Calculated properties

gas-phase ion-pair formation e⁻ + InH(NMe2)2 → In(NMe2)2⁺ + H⁻ + e⁻
functional: CCSD(T)//ωB97X-D3(BJ)
remark: not checked against measurements; a ground state's spin is unsure
thermodynamic threshold energy at 0 K: 8.63 eV

porous organosilicate glass (SiCOH) with a CH3:Si ratio of 2:3 (Si27C18O45H54 model), reaction Si-O + CH3OH → Si-OCH3 + H-O of one molecule with one Si-O bond, attack at the Si of one SiO3C1 unit, 1.62 Å bond taken as typical, leaving O shared by 2 Si with a bridging angle of 139°
functional: r2SCAN+rVV10
remark: this method missed its lab check on reaction energies; the glass is a bond-switching model
reaction energy ΔE referenced to the isolated molecule and the bare glass, negative if favorable: 0.08 eV